Computed values

Task: estimate the r2SCAN+rVV10 result for the reaction TiCl4 → TiCl3* + Cl* (dissociative adsorption) on bare Ge(100), with buckled dimers (p(2×2)) (1.28 nm² cell) (remark: not checked against measurements).
Answer: reactant adsorption energy (negative if bound) -1.15 eV, reaction energy ΔE, separated reactants → product -1.28 eV and reaction energy relative to the separated reactants, product at the best site found -1.33 eV

Task: estimate the r2SCAN+rVV10 result for the etch step (*NH)(*O)SiF2 + HF(g) → (*NH)SiF3 + *OH (HF breaking the Si-O back bond; once the site has reacted with 1 HF) on amorphous Si2N2O surface with 1.7 NH2/nm², 3.4 OH/nm² and 3.4 NH/nm² (at the Si coordinated before reaction to two F (1.58, 1.60 Å), one O (1.62 Å) and one N (1.68 Å), the 1.62 Å bond breaking, 1.18 nm² cell) (remark: its edge-sharing tetrahedra may be unusually reactive; one patch of a glass that a learned potential made; one site of one small amorphous model; the surface is metastable, as it has a lower form).
Answer: ZPE(product) − ZPE(separated reactants) 0.09 eV

Task: estimate the DD-r2SCAN result for Cl on O's site next to interstitial F in monoclinic ZrO2 in P21/c (in its lowest form at each charge) (remark: not checked against measurements).
Answer: relaxation volume of the defect with charge 0 7.9 Å^3, biaxial strain coefficient of the formation energy, (001) plane, tensile strain positive, charge state q = 0 -124 meV/% and strain derivative of the defect formation energy under uniaxial tension along [100], charge state 0 -3 meV/%

Q: What does r2SCAN+rVV10 give for a 3-atom Sn cluster on Pt(111) (lowest form found, unreacted with the surface) (remark: this method missed its lab check; the program warned about an electronic state)?
A: The cluster binding energy per atom vs. separated adatoms on the surface (positive = bound) is -0.19 eV, the detachment energy of one atom to an isolated adatom is -0.33 eV and the per-atom atomization energy of the supported cluster, to free atoms and the bare surface is 5.25 eV.

Task: estimate the r2SCAN+rVV10 result for the etch step *Al + *OH + HI(g) → *Al-I + H2O(g) (HI turning OH into H2O) on amorphous Al2O3 slab with an areal density of 7.2 OH per nm² (cell area 1.11 nm²) (remark: one patch of a glass that a learned potential made; other bonds change too; the saddle covers only a later part of the step; the surface is metastable, as it has a lower form).
Answer: ZPE correction to the activation energy (from the start of the reaction path) 0.00 eV and change in zero-point energy from the separated reactants to the transition state 0.19 eV

Q: What does HSE06 give for In on Si's site next to interstitial Ni in diamond cubic Si in Fd-3m (net spin 0 μB at charge +1 and 1 μB at charge 0) (remark: such values missed their lab check)?
A: The full width at half maximum of the emission band at 0 K for electron capture at charge +1 is 0.12 eV.

Task: estimate the DD-r2SCAN result for the (Mg(Al)–F(O)) defect complex in rhombohedral perovskite LaAlO3 (global-minimum configuration found for each charge state) (remark: rough, as the host's stress is far from linear; the supercell may bias an open shell's anisotropy; not checked against measurements).
Answer: P_min (q = +1, E_F at VBM), lowest principal value of the elastic dipole tensor P_ij (P > 0 for expansion) 2.6 eV, intermediate principal value of the force dipole tensor (elastic dipole, positive for dilation of the crystal) in the +1 charge state, E_F at the valence band top 12.5 eV and largest principal elastic dipole component, q = +1, Fermi level referenced to and set at the VBM (positive sign for lattice dilation) 13.7 eV

Q: What does ωB97X-D3(BJ) give for the transition state of the gas-phase ligand exchange HfF4 + SnCl4 → HfClF3 + SnCl3F (singlet path, step 1 of 2)?
A: The d(Sn–F) for the bond formed by the reaction is 2.06 Å and the Mayer bond index of the Sn-F bond that the reaction creates is 0.42.

Task: estimate the DD-PBE0 on HSE06 geometries result for F on O's site next to Hf on La's site in hexagonal La2O3 in P-3m1 (charge -1, spin 1/2, on the O site with 6 La at a mean 2.73 Å, about C1 symmetry, nucleus: La with 7 O at 2.32 to 2.73 Å, 3.85 Å from the atom with the most spin) (remark: the cell is far too small for this state).
Answer: spin-up minus spin-down electron count in the atom's Voronoi cell 0.004 electrons

Task: estimate the HISS result for N on Si's site with added H near the interface of pseudomorphic Si0.5Ge0.5 on Si(001) (3.1 Å into the Si from interface 1) (remark: one site in one model; not checked against measurements).
Answer: passivation reaction energy relative to H2 molecules, with the Fermi level at Si0.5Ge0.5 midgap (negative if exothermic) -0.75 eV

Task: estimate the r²SCAN result for diffusion of the interstitial H along the coincidence interface of Al-terminated θ-CuAl2(001) with N-terminated WC-type TaN(0001) (lattices matched 3:15 by surface cells, in-plane rotation 15°, TaN lattice strained to fit by 0.1% and -3.7%) (remark: this method missed its lab check; an idealized interface).
Answer: E_seg relative to the same defect in bulk CuAl2 (negative = bound) -0.54 eV

Q: What does rev-vdW-DF2 give for the transition state for diffusion of S into the Si-terminated Mo3Si(110) surface (1.5 S atoms/nm², between its most stable site up to 2.15 Å deep and that 2.15 to 4.3 Å deep)?
A: The maximum atomic displacement d_max in the host is 0.72 Å and the host strain energy E_strain is 4.43 eV.

Q: What does HSE06 on r2SCAN geometries give for a Ga atom (with a share of the trapped electrons; neighbours O at 1.92, 1.94 and 1.95 Å; nearest metal Ga at 2.68 Å; 1.64 Å from the defect) at an O vacancy (charge 0; the missing O was bonded to 3 Ga; nearest metals Ga at 1.5 Å, Ga at 1.6 Å, Ga at 2.6 Å, In at 3.1 Å and Ga at 3.4 Å) in amorphous In-Ga oxide (In:Ga = 1:2) (remark: such values missed their lab check; a learned potential made the glass)?
A: The ⁷¹Ga quadrupole coupling constant (C_Q) is -23.7 MHz and the electric field gradient asymmetry parameter is 0.74.

Q: What does r2SCAN ΔSCF on r2SCAN+rVV10 geometries give for a Si atom (in C2H6ClSi; bonded to 2 C and Cl, and to O of the surface) of reacted SiMe2Cl2 (split into C2H6ClSi (on Ir and O) and Cl (on Ir)) on Ir(111), with a quarter layer of O in fcc hollows (2×2) (coverage 0.98 per nm²) (remark: its lab check passed, but had no case like this; other products may be lower)?
A: The E_B(Si 2p3/2) (E_F = 0, calibrated to one experimental line) is 100.65 eV.

Q: What does r2SCAN+rVV10 give for layered hexagonal (held flat) ZnO with Na on 8.33% of the cation sites and Y on 8.33% of the cation sites (stress-free, one quasi-random Zn40Na4Y4O48 cell) (remark: not checked against measurements)?
A: The unit-cell dimension a is 3.478 Å and the unit-cell parameter c is 4.518 Å.

Q: What does r²SCAN give for the (C(S)–C(S)) defect complex in tungstenite (WS2) in P6_3/mmc (2H polytype, at the measured lattice, charge -1, D3h symmetry, local vibrational mode: the 5th highest of 5, mostly of atoms other than the defect's C and C, in a phonon gap) (remark: its lab check passed, but had no case like this)?
A: The ¹²C→¹³C isotope shift of the harmonic frequency with both defect C atoms substituted is -0.3 1/cm.

Task: estimate the RPBE on rescaled r2SCAN geometries result for an unsupported 0.67-nm-thick nanosheet with (100) faces, made of NbP in I4_1md (4 atomic planes, ordered array of 2.6 O adatoms per nm² on the upper surface, at 300 K, current flow in the [001] direction) (remark: not checked against measurements; functionals differ widely on its moments).
Answer: width-normalized ballistic conductance at ΔE_F = -0.2 eV 1.25 G₀/nm, width-normalized ballistic conductance at ΔE_F = -0.1 eV 1.63 G₀/nm, width-normalized ballistic conductance at ΔE_F = +0.1 eV 2.04 G₀/nm and width-normalized ballistic conductance at ΔE_F = +0.2 eV 1.67 G₀/nm

Task: estimate the r2SCAN+rVV10 result for a C atom (in C5HCuF6O2; bonded to 3 F and C; one of 2 alike) of the adsorbed product of the step O-H* + Cu(hfac)2 → O-Cu(hfac)* + Hhfac on hydroxylated α-cristobalite SiO2(101) (single silanols, 4.9 OH/nm²) (surface concentration Γ = 0.61 nm⁻²) (remark: the product may have lower forms).
Answer: C–F bond length 1.34 Å, d(C–C) 1.54 Å and vertical offset Δz from the highest non-H atom of the pre-adsorption surface 4.0 Å

Q: What does PBEsol ΔSCF on HSE06+D3(BJ) geometries give for an O atom (bonded to 1 H at 0.98 Å and 2 Al at 1.78 to 1.94 Å; bonded to the added H; 1.1 Å into the amorphous Al2O3 from the interface) at a regular Sn-Al bond with added H (charge +1; 0.3 Å into the SnO from the interface) in a stack of a-Al2O3/SnO(001) heterostructure (remark: atoms' shifts narrowly missed their lab check; one small model of the interface; the passivant doesn't stay bonded at the defect; the named bond stays whole, and another breaks)?
A: The ΔE_B(O 1s) relative to the same atom in the defect-free system is 1.62 eV, the initial-state term of ΔE_B(O 1s) relative to the same atom in the defect-free model is 1.48 eV and the final-state relaxation contribution to the O 1s BE shift vs. the same atom with no defect is 0.14 eV.

Q: What does HISS give for Al(Ti) in anatase TiO2 in I4_1/amd (N↑ − N↓ equivalent to 2 μB at q = +1 and 1 μB at q = 0) (remark: the same atoms are lower as another defect)?
A: The generalized coordinate change ΔQ, charge states +1/0 is 2.58 amu^½ Å and the maximum atomic displacement between charge states +1 and 0 is 0.22 Å.

Q: What does LAK on r2SCAN geometries give for an O atom (bonded to 1 In, 1 Ga and 3 Zn at 1.90 to 2.50 Å) in amorphous In-Ga-Zn oxide (In:Ga:Zn = 2:1:3) (defect-free, quenched sample 4) (remark: such values missed their lab check; a learned potential made the glass)?
A: The ¹⁷O NMR quadrupolar coupling parameter C_Q is 3.22 MHz.

Task: estimate the r²SCAN result for Cd on C's site in Ti3SiC2 in P63/mmc.
Answer: q_Bader(Cd) -0.65 e, Cd magnetic moment 0 μB, Ω_rel 19.0 Å^3, nearest Cd–Ti separation 2.41 Å and nearest Cd–C separation 3.09 Å

Task: estimate the HSE06 ΔSCF on r2SCAN+rVV10 geometries result for a surface Al atom (bonded to 3 N, and to O of the adsorbate; level with the adsorbate-free surface's top heavy atom) beside intact adsorbed N2O on bare AlN(10-10) (coverage 1.08 per nm²) (remark: its lab check passed, but had no case like this).
Answer: Al 2p3/2 binding energy shift relative to the substrate peak 0.77 eV

Task: estimate the RPBE on rescaled r2SCAN geometries result for an unsupported 0.68-nm-thick nanosheet with (11-20) faces, made of Ru in P6_3/mmc (slab of 5 atomic layers, ordered N adlayer (5 atoms/nm²) on the top surface) (remark: functionals differ widely on its moments).
Answer: DOS at E_F per conductor atom 1.26 states/(eV atom)

Task: estimate the r2SCAN+rVV10 on rev-vdW-DF2 geometries result for an ordered monolayer of the thiol C18H38S (R-SH → RS* + ½ H2, R = octadecyl) on clean Al(111) (coverage 3.63 molecules nm⁻², 1 per surface cell) (remark: not checked against measurements; a thicker slab binds a little more weakly).
Answer: monolayer formation energy per molecule from the uncoated substrate and the vapor (negative values favorable) -2.66 eV

Q: What does HSE06 on r2SCAN geometries give for an O atom (bonded to 2 In and 1 Ga; 3.74 Å from the defect) at interstitial H (charge -1; as a hydroxyl; nearest metals In at 2.4 Å, Ga at 2.5 Å, In at 2.5 Å, In at 2.6 Å and Zn at 2.7 Å) in a-In–Ga–Zn–O with cation ratio In:Ga:Zn = 4:1:1 (remark: such values missed their lab check; a learned potential made the glass; it may ionize in a larger cell; metals trap two of the electrons, and in HSE06 such forms are almost never as stable as charge +1; includes a lasting rearrangement of the glass; the sign means little, as η is near 1)?
A: The ¹⁷O NMR quadrupolar coupling parameter C_Q is -3.64 MHz.

Task: estimate the binary-encounter-Bethe (BEB) theory on G0W0 levels//ωB97X-D3(BJ) result for gaseous AlOCl2 (name: dichlorooxoaluminium) (remark: not checked against measurements).
Answer: total ionisation cross section σ_ion for 15 eV electrons 0.871 Å², total ionisation cross section σ_ion for 20 eV electrons 3.37 Å², total ionisation cross section σ_ion for 30 eV electrons 6.76 Å², total ionisation cross section σ_ion for 50 eV electrons 9.59 Å², total ionisation cross section σ_ion for 70 eV electrons 10.2 Å² and total ionisation cross section σ_ion for 100 eV electrons 9.90 Å²

Q: What does rev-vdW-DF2 give for TDMAS/bare Cu(100) (molecular adsorption, coverage 0.99 nm⁻²)?
A: The length of the shortest adsorbate-to-surface H-Cu bond is 1.78 Å.

Task: estimate the PBEsol ΔSCF on r2SCAN+rVV10 geometries result for a Cl atom (in Cl3Hf; bonded to Hf; accepting an H bond from O; one of 2 alike) of reacted HfCl4 (split into Cl3Hf (on In and O) and Cl (on In)) on bixbyite-phase In2O3(111) after hydroxylation, with 3.4 OH/nm² in bridging positions (surface concentration Γ = 0.56 nm⁻²) (remark: its lab check passed, but had no case like this; other products may be lower).
Answer: Cl 2p3/2 core ionization energy (relative to the vacuum level of the surface with no adsorbate, calibrated using one experimental peak) 202.74 eV

Task: estimate the PBEsol ΔSCF on HSE06 geometries result for an N atom (bonded to 4 Si at 1.82 to 1.99 Å; 4.8 Å from the defect's centre; 3.6 Å into the amorphous Si3N4 from the interface at the metal face (0001) of Al0.25Ga0.75N) at an N vacancy (charge +3; 1.2 Å into the amorphous Si3N4 from the interface at the metal face (0001) of Al0.25Ga0.75N) in a stack of slab of Al0.25Ga0.75N with Si3N4-covered polar faces (remark: atoms' shifts narrowly missed their lab check; one small model of the interface; includes this model's interface dipole).
Answer: N 1s core-level shift (CLS) from the mean binding energy inside the Al0.25Ga0.75N in the absence of the defect 2.16 eV, initial-state part of ΔE_B(N 1s) w.r.t. the mean E_B of interior sites in Al0.25Ga0.75N with the defect absent 1.84 eV and ΔE_B(N 1s), final-state component, referred to the average line inside the Al0.25Ga0.75N in the defect-free structure 0.32 eV

Q: What does HISS give for N on O's site near the interface of amorphous Al2O3 on amorphous In3GaZn2O8 (0.2 Å into the amorphous Al2O3 from interface 1, at a site bonded to 3 Al) (remark: one site in one model; the same calculation in HSE06 missed its lab check)?
A: The defect level (+1/-1) above E_V of a-In3GaZn2O8 is 2.01 eV.

Q: What does DD-PBE0 on HSE06 geometries give for Cd(Sn) in rutile SnO2 (charge 0, spin 1, about D2h symmetry, nucleus: Sn with 6 O at 2.05 to 2.07 Å, 2.05 Å from the atom with the most spin, mean of 8 alike) (remark: the isotropic part lacks core polarization)?
A: The a_iso(¹¹⁹Sn) is 83.3 MHz and the ¹¹⁹Sn dipolar hyperfine coupling T (A∥ = a_iso + 2T) is -1.39 MHz.